DFT results

DD-PBE0 on HSE06 geometries run on α-alumina (space group R-3c), Mg_Al-N_O, charge 0, spin 1, about C1 symmetry, nucleus: Mg with 5 O at 1.90 to 2.13 Å and 1 N at 2.30 Å, part of the defect, 2.3 Å from the atom with the most spin finished: ²⁵Mg quadrupolar coupling constant CQ = 8.12 MHz, spin density integrated over the atom's Voronoi cell = 0.017 electrons
r²SCAN on HSE06 geometries run on magnesium oxide (space group Fm-3m), Na_Mg-Na_Mg, charge 0, spin 1, about D2h symmetry, nucleus: Mg with 6 O at 2.03 to 2.12 Å, 2.05 Å from the atom with the most spin, mean of 4 alike (remark: HSE06, which gave the structure, may spread the hole too far) finished: ²⁵Mg quadrupolar coupling constant CQ = -3.27 MHz, spin density integrated over the atom's Voronoi cell = -0.002 electrons